Relaxed structures from a DFT study of Te on As's site next to interstitial H in GaAs (F-43m)

They can include metastable forms, forms that only their symmetry keeps from distorting, and reference structures, such as a clean host or a free molecule. Many lattices were held, and may come from another functional. Learned potentials proposed many of the starting structures, and made any amorphous part.

A supercell with the defect (107 As, 108 Ga, 1 H and 1 Te atoms), relaxed in r2SCAN:
217
Lattice="0 0 -17.0037 17.0042 0 0 0 -17.0043 0" pbc="T T T"
Ga 11.333 -17.001 -17
Ga 8.51 -14.165 -17.001
Ga 14.156 -14.156 -16.999
Ga 11.338 -11.338 -17.001
Ga 17 -11.333 -17
Ga 2.842 -8.515 -16.996
Ga 14.165 -8.51 -17.001
Ga 8.515 -2.842 -16.996
Ga 16.923 -16.923 -16.941
Ga 3.359 -3.359 -16.48
As 1.414 -15.564 -15.571
As 7.096 -15.579 -15.585
As 12.749 -15.583 -15.585
As 4.253 -12.751 -15.585
As 9.922 -12.75 -15.584
As 15.582 -12.749 -15.585
As 1.413 -9.922 -15.584
As 7.089 -9.922 -15.586
As 12.75 -9.922 -15.584
As 4.251 -7.1 -15.587
As 9.921 -7.09 -15.586
As 15.579 -7.096 -15.585
As 7.1 -4.25 -15.587
As 12.751 -4.253 -15.585
As 9.921 -1.413 -15.584
As 15.564 -1.415 -15.571
As 1.334 -4.303 -15.535
H 4.291 -4.292 -15.547
As 4.303 -1.334 -15.535
Ga 14.153 -16.997 -14.156
Ga 5.67 -14.17 -14.168
Ga 11.335 -14.167 -14.165
Ga 16.997 -14.153 -14.156
Ga 2.835 -11.334 -14.166
Ga 8.503 -11.337 -14.168
Ga 14.166 -11.335 -14.165
Ga 0.001 -8.504 -14.16
Ga 5.666 -8.507 -14.173
Ga 11.336 -8.503 -14.168
Ga 2.826 -5.683 -14.155
Ga 8.507 -5.665 -14.173
Ga 14.17 -5.67 -14.168
Ga 5.683 -2.825 -14.155
Ga 11.334 -2.835 -14.166
Ga 8.504 -0.001 -14.16
Ga 2.825 -16.988 -14.149
Ga 16.988 -2.825 -14.148
As 9.922 -15.584 -12.751
As 7.086 -12.754 -12.752
As 12.752 -12.752 -12.75
As 9.918 -9.918 -12.752
As 15.584 -9.922 -12.751
As 7.081 -7.082 -12.757
As 12.753 -7.087 -12.752
As 4.253 -15.579 -12.742
As 15.585 -15.585 -12.75
As 1.419 -12.748 -12.745
As 4.252 -9.921 -12.749
As 1.417 -7.11 -12.728
As 4.25 -4.25 -12.738
As 9.921 -4.253 -12.748
As 15.579 -4.253 -12.742
As 1.42 -1.42 -12.744
As 7.11 -1.417 -12.728
As 12.748 -1.419 -12.745
Ga 2.837 -14.165 -11.328
Ga 8.503 -14.17 -11.335
Ga 14.169 -14.169 -11.333
Ga -0.001 -11.334 -11.332
Ga 5.67 -11.337 -11.335
Ga 11.334 -11.335 -11.335
Ga 2.832 -8.517 -11.322
Ga 8.497 -8.498 -11.341
Ga 14.17 -8.504 -11.335
Ga 0.001 -5.678 -11.334
Ga 5.665 -5.665 -11.331
Ga 11.336 -5.67 -11.335
Ga 2.842 -2.842 -11.323
Ga 8.516 -2.832 -11.322
Ga 14.165 -2.837 -11.328
Ga 0 0 -11.334
Ga 5.678 -0.001 -11.334
Ga 11.334 0.001 -11.332
As 1.416 -15.586 -9.919
As 7.087 -15.584 -9.916
As 12.753 -15.586 -9.918
As 4.253 -12.75 -9.916
As 9.919 -12.752 -9.919
As 15.586 -12.753 -9.918
As 1.416 -9.928 -9.91
As 7.086 -9.918 -9.92
As 12.752 -9.92 -9.919
As 4.252 -7.09 -9.917
As 9.918 -7.087 -9.92
As 15.584 -7.087 -9.916
As 1.413 -4.254 -9.917
As 7.089 -4.253 -9.917
As 12.75 -4.253 -9.916
As 4.254 -1.413 -9.917
As 9.928 -1.416 -9.91
As 15.585 -1.416 -9.919
Ga 2.838 -17.001 -8.505
Ga 0 -14.169 -8.504
Ga 5.673 -14.167 -8.503
Ga 11.336 -14.169 -8.502
Ga 2.836 -11.338 -8.5
Ga 8.503 -11.334 -8.504
Ga 14.169 -11.336 -8.502
Ga -0.001 -8.506 -8.504
Ga 5.67 -8.503 -8.502
Ga 11.334 -8.503 -8.504
Ga 2.835 -5.672 -8.504
Ga 8.503 -5.67 -8.502
Ga 14.166 -5.673 -8.503
Ga 5.672 -2.835 -8.504
Ga 11.338 -2.836 -8.5
Ga 17 -2.838 -8.505
Ga 8.506 0.001 -8.504
Ga 14.169 0 -8.504
As 4.253 -15.583 -7.089
As 9.92 -15.586 -7.086
As 15.585 -15.585 -7.088
As 7.088 -12.752 -7.086
As 12.753 -12.753 -7.085
As 1.414 -12.749 -7.089
As 4.253 -9.922 -7.088
As 9.919 -9.92 -7.086
As 15.586 -9.92 -7.086
As 1.418 -7.093 -7.09
As 7.086 -7.087 -7.085
As 12.752 -7.088 -7.086
As 4.253 -4.253 -7.087
As 9.922 -4.253 -7.088
As 15.582 -4.253 -7.089
As 1.417 -1.417 -7.092
As 7.093 -1.419 -7.09
As 12.749 -1.414 -7.089
Ga 5.682 -16.997 -5.685
Ga 2.839 -14.156 -5.682
Ga 8.505 -14.169 -5.67
Ga 14.169 -14.169 -5.669
Ga 0 -11.334 -5.669
Ga 5.673 -11.335 -5.672
Ga 11.336 -11.336 -5.669
Ga 2.837 -8.51 -5.673
Ga 8.504 -8.504 -5.669
Ga 14.169 -8.505 -5.67
Ga 5.67 -5.67 -5.668
Ga 11.335 -5.673 -5.672
Ga 16.997 -5.682 -5.685
Ga 2.833 -2.833 -5.679
Ga 8.51 -2.837 -5.673
Ga 14.156 -2.839 -5.682
Ga 0.001 -0.001 -5.683
Ga 11.334 0 -5.669
As 1.405 -15.564 -4.274
As 7.088 -15.585 -4.253
As 12.75 -15.585 -4.253
As 9.92 -12.753 -4.253
As 15.585 -12.75 -4.253
As 4.253 -12.749 -4.256
As 1.416 -9.919 -4.253
As 7.087 -9.922 -4.254
As 12.753 -9.92 -4.253
As 4.253 -7.096 -4.259
As 9.922 -7.087 -4.254
As 15.585 -7.088 -4.253
As 1.414 -4.267 -4.274
As 7.096 -4.253 -4.259
As 12.749 -4.253 -4.256
As 4.267 -1.415 -4.274
As 9.919 -1.416 -4.253
As 15.564 -1.405 -4.274
Ga 2.896 -16.923 -2.915
Ga 2.824 -5.69 -2.851
Ga 16.923 -2.897 -2.915
Ga 5.69 -2.824 -2.851
Ga 0.001 -14.156 -2.833
Ga 5.682 -14.153 -2.841
Ga 11.334 -14.169 -2.834
Ga 2.838 -11.333 -2.838
Ga 8.506 -11.334 -2.835
Ga 14.169 -11.334 -2.835
Ga 0 -8.504 -2.834
Ga 5.678 -8.504 -2.833
Ga 11.334 -8.506 -2.835
Ga 8.504 -5.679 -2.833
Ga 14.153 -5.682 -2.841
Ga 11.333 -2.838 -2.838
Ga 8.504 0 -2.834
Ga 14.156 -0.001 -2.833
As 4.303 -4.303 -1.5
As 4.267 -15.564 -1.42
As 9.919 -15.586 -1.418
As 15.564 -15.564 -1.429
As 1.417 -12.746 -1.417
As 7.093 -12.748 -1.416
As 12.749 -12.749 -1.42
As 4.254 -9.922 -1.421
As 9.928 -9.928 -1.418
As 15.585 -9.919 -1.418
As 1.42 -7.095 -1.415
As 7.109 -7.11 -1.417
As 12.748 -7.093 -1.416
As 9.921 -4.254 -1.421
As 15.564 -4.267 -1.42
As 7.094 -1.42 -1.415
As 12.746 -1.417 -1.417
Te 1.508 -1.509 -1.325
Ga 5.689 -16.988 -0.009
Ga 2.833 -14.159 -0.001
Ga 5.672 -11.334 0
Ga 8.516 -8.517 -0.002
Ga 5.683 -5.683 -0.009
Ga 11.334 -5.672 0.001
Ga 16.988 -5.69 -0.01
Ga 14.159 -2.833 -0.001
